With HSE06 on r2SCAN geometries, we obtain for a Zn atom (neighbours O at 1.97, 2.02 and 2.04 Å; H at 1.70 Å; nearest metal Zn at 2.99 Å; 1.7 Å from the defect) at two interstitial H from a split H2 (charge 0; as one H on metal and a hydroxyl; the metals nearest to either H are Zn at 1.7 Å, Zn at 1.8 Å, Zn at 2.2 Å, In at 2.6 Å and In at 2.8 Å) in amorphous In-Ga-Zn-O (In:Ga:Zn = 2:1:3) (remark: such values missed their lab check; a learned potential made the glass) a quadrupole coupling C_Q of ⁶⁷Zn of -8.4 MHz and a field-gradient asymmetry η of 0.64.
With r2SCAN+rVV10//rev-vdW-DF2, we obtain for the reaction Si3H8* → SiH3SiHSiH3* + H* on Co/Si-terminated CoSi(100) precovered with 2.6 acac per nm² (1.56 nm² cell, acac: acetylacetonate) (remark: the same calculation in rev-vdW-DF2 missed its lab check on clean surfaces' barriers; the slab's lower magnetic state isn't used; the clean surface's cell may differ in width; the clean surface's value is doubtful) an energy of the transition state less that on the clean surface, both relative to the gas of 2.02 eV.
Calculations on the ligand transfer F* + AlCl(CH3)2 → CH3* + AlFCl(CH3), which hands CH3 to a top Hf atom (originally bonded to 5 F and 1 O) on am-HfO2 with 6.7 F per nm² of surface (cell area 1.19 nm²) with HSE06-D3(BJ)//r2SCAN+rVV10 (remark: not checked against measurements; one patch of a glass that a learned potential made; the surface is metastable, as it has a lower form) yield an energy of the most strongly bound state found (relative to the separated reactants) of -2.24 eV and a reaction energy (from the most strongly bound state found to the separated products) of 2.57 eV.
With LAK on r2SCAN geometries, we obtain for an O atom (bonded to 4 In; 3.12 Å from the defect) at an O vacancy holding two H (charge 0; as two H on metals; the missing O was bonded to 4 In; nearest metals In at 2.1 Å, In at 2.2 Å, In at 2.5 Å, In at 2.5 Å and Ga at 3.6 Å) in amorphous In-Ga-Zn oxide (In:Ga:Zn = 3:1:2) (remark: such values missed their lab check; a learned potential made the glass) a quadrupole coupling C_Q of ¹⁷O of -1.47 MHz.
Calculations on the band of the rock of CH3 bonded to Si (mixed with the rock of CH3 bonded to Mo and Si; the lower in wavenumber of 2 such; one mode per cell) at the reacting site before the step F* + SiMe3* → SiMe3F (earlier: SiMe3F dissociates at its bond to F) on clean Mo(110) (simulation cell of 1.1 nm²) with r2SCAN+rVV10 yield a share of the named motion in the band of 64 %.
With r2SCAN+rVV10, we obtain for perovskite CaTiO3 with 2 Ba for Ca and 2 Zr for Ti in 8 formula units (one quasi-random cell, stress-free, space group Cc) (remark: not checked against measurements) a share of O in the valence band edge of 0.96, a share of Ti in the conduction band edge of 0.84, a share of Zr in the conduction band edge of 0.07 and a share of O in the conduction band edge of 0.06.
With r2SCAN+rVV10, we obtain for an O atom (in a molecule with no bond to the surface; bonded to H and C; donating an H bond to O) of intact adsorbed tBuCOOH on hydroxylated α-Al2O3(0001), with 15.3 bridging OH per nm² (coverage 0.73 per nm²) a bond length O-H of 1.04 Å, a bond length O-C of 1.32 Å, a hydrogen-bond length from H to its acceptor (donated to O) of 1.48 Å and a height above the adsorbate-free surface's top heavy atom of 2.3 Å.
Calculations on gaseous GaMeCl2 (name: dichloro(methyl)gallium) with binary-encounter-Bethe (BEB) theory on G0W0 levels//ωB97X-D3(BJ) (remark: not checked against measurements) yield a total electron-impact ionization cross section at 12 eV of 0.129 Å², a total electron-impact ionization cross section at 15 eV of 1.65 Å², a total electron-impact ionization cross section at 20 eV of 4.77 Å², a total electron-impact ionization cross section at 30 eV of 8.80 Å², a total electron-impact ionization cross section at 50 eV of 11.9 Å² and a total electron-impact ionization cross section at 70 eV of 12.5 Å².
With r2SCAN-D4//ωB97X-D3(BJ), we obtain for the complex between the products SiH3OOH and HN(CH3)2 of the gas-phase SiH3N(CH3)2 + H2O2 protolysis (spin multiplicity 1) (remark: not checked against measurements) an enthalpy at 298 K relative to the separated reactants of -80.4 kJ/mol.
With DFT-r2SCAN, we obtain for S on Si's site in 4H-SiC in P63mc (4H polytype, charge 0, Cs symmetry, further mode above the host's phonon bands: the 2nd highest of 2, largest on a C with 3 Si as neighbours) a harmonic wavenumber of 1009 cm-1.
Calculations on CH3CH2CH2* → CH3CH2CH* + H* on the Si-terminated Mo5Si3(110) surface with RPBE//rev-vdW-DF2 (remark: not checked against measurements) yield a reaction energy (each species adsorbed separately) of -0.22 eV.
Calculations on the etch step (*GeH)(*Si)2SiH + F2(g) → (*GeH)(*Si)SiHF + *SiF (F2 breaking the Si-Si back bond) on Si0.5Ge0.5(100)-(2×1), with one H on each dimer atom (at the Si that starts bonded to H at 1.49, Si at 2.35, Si at 2.36 and Ge at 2.46 Å, whose 2.36 Å bond breaks, 1.22 nm² cell) with r2SCAN+rVV10 (remark: its k-points omit Γ, so the gap may be too wide; one random arrangement of the alloy) yield a highest occupied level of the slab (before the step, relative to vacuum) of -5.06 eV, a lowest unoccupied level of the slab (before the step, relative to vacuum) of -3.38 eV, a highest occupied level of the slab (after the step, with any gaseous product gone, relative to vacuum) of -5.32 eV and a lowest unoccupied level of the slab (after the step, with any gaseous product gone, relative to vacuum) of -3.59 eV.
With DFT-HSE06, we obtain for N_O near the a-Al2O3/a-InGa3Zn2O8 interface (d = 0.7 Å from interface 1 into a-Al2O3, local coordination 3 × Al) (remark: one site in one model) a net spin moment (charge state +1) of 0.00 μB, a length of the N atom's shortest bond, to O (charge state +1) of 1.534 Å and an intrinsic atomic orbital (IAO) charge of the N atom (charge state +1) of -0.61 e.
Calculations on N_O near the a-HfO2/a-InGaZn4O7 interface (layer: amorphous InGaZn4O7, distance from interface 2: 0.8 Å, bonded atoms: 1 Hf + 1 In + 2 Zn) with DFT-HSE06 (remark: one site in one model) yield a net spin moment (charge state +1) of 0.00 μB, a length of the N atom's shortest bond, to O (charge state +1) of 1.471 Å and an intrinsic atomic orbital (IAO) charge of the N atom (charge state +1) of -0.89 e.
Calculations on an ordered monolayer of the phosphonic acid C8H19O3P (R-PO(OH)2 → RPO3H* + ½ H2, R = octyl) on clean θ-TaN(0001) slab terminated in Ta (1-molecule cell, 4.48 molecules/nm²) with rev-vdW-DF2 yield a number of gauche bonds in the tails of 0 per cell, a mean number of bonds to the surface of 3 per molecule and a mean bond length from the molecule's O to the surface's Ta of 2.24 Å.
Calculations on Al on Mg's site in MgZn3Se4 in P-43m (an ordered alloy) with DFT-HSE06 (remark: this method missed its lab check) yield a highest stable charge of 1 e and a lowest stable charge of 0.00 e.
With DD-r2SCAN, we obtain for a vacancy of Y in cubic Y2O3 in Ia-3 (on the Y site with 6 O neighbours at a mean 2.28 Å, net spin 1 μB at charge -2 and 0 μB at charge -3) (remark: one charge is never the lowest (negative U); such values missed their lab check) an emission width at 0 K (electron capture at charge -2) of 0.58 eV.
Calculations on the gas-phase dissociative electron attachment e⁻ + Fe(O2CH)2 → Fe(O2CH) + O2CH⁻ with CCSD(T)//ωB97X-D3(BJ) (remark: not checked against measurements; a ground state's spin is unsure) yield a thermochemical threshold energy at 0 K of 1.60 eV.
Calculations on gaseous MnBr(CO)5 (name: bromopentacarbonylmanganese) with binary-encounter-Bethe (BEB) theory on G0W0 levels//ωB97X-D3(BJ) (remark: not checked against measurements) yield a total electron-impact ionization cross section at 70 eV of 22.0 Å², a total electron-impact ionization cross section at 100 eV of 22.4 Å², a total electron-impact ionization cross section at 200 eV of 19.1 Å², a total electron-impact ionization cross section at 500 eV of 11.9 Å² and a total electron-impact ionization cross section at 1000 eV of 7.40 Å².
Calculations on the P42/nmc polymorph of ZrO2 with an overall cation-site Al occupancy of 12.5%, a compensating O-site vacancy fraction of 3.12% and the dopants ordered to fill contiguous cation planes one at a time, perpendicular to the polar polymorph's c axis (unstrained Zr28Al4O62 supercell) with r2SCAN+rVV10 yield a mean Bader charge of Al of 2.58 e, a mean Bader charge of Zr of 2.69 e and a mean Bader charge of O of -1.38 e.
With r2SCAN+rVV10, we obtain for the band of the symmetric La-O stretch of OH bonded to Hf and two La (mixed with the antisymmetric La-O stretch of O bonded to Hf and three La; skeletal bend at Hf bonded to two Cl and four O; one mode per cell) at the reacting site after the step O-HfCl3* + H2O → O-HfCl2(OH)* + HCl (earlier: HfCl4 binds at O-H and loses Cl as HCl) on hydroxylated hexagonal La2O3(0001), with 10.0 OH per nm² (1.2 nm² cell) (remark: one of several forms of this termination; the product may have lower forms) a mean length of the stretching bonds of 2.526 Å and a Cartesian force constant between the bond's two atoms (along the bond) of 2.6 eV/Å².
Calculations on Hf(NMe2)4 adsorbed on GaAs(110), with one OH on each top Ga and one H on each top As (coverage 0.74 per nm², reacted: HfC8H26N4 (with H2 from the surface, on O)) with rev-vdW-DF2//r2SCAN+rVV10 (remark: not checked against measurements; the surface is metastable, as it has a lower form; other products may be lower) yield a reactive adsorption energy from the gas (negative if exothermic) of -3.76 eV.
With r2SCAN-D4/SMD//B3LYP-D4, we obtain for the aqueous cleavage of the Si-N bond of Si(NH2)2(OH)-N(SiH3)2 (a cluster model of silicon nitride) by H2F3⁻ (3 further explicit waters, etchant at 1 mol/L, associative path) (remark: this method missed its lab check; the vibrations don't confirm a saddle) a Gibbs energy of the third transition state relative to the separated reactants (Si-F forms, 25 °C) of -34.4 kJ/mol.
Calculations on InP (F-43m) at a substitutional Pb doping level of 3.1×10²⁰ cm⁻³ (In-site dopant fraction x = 1.56%) (periodic impurity array (q = 0), undoped r2SCAN+rVV10 latt. params., w/o SOC) with DFT-r2SCAN (remark: not checked against measurements) yield a shift of the valence band edge on doping (aligned at the host's cores) of -0.004 eV, a spectral weight kept by the valence band edge of 100 %, a share of the valence band edge on Pb of 0.3 % and a spin splitting of the valence band edge (minority minus majority) of 0.010 eV.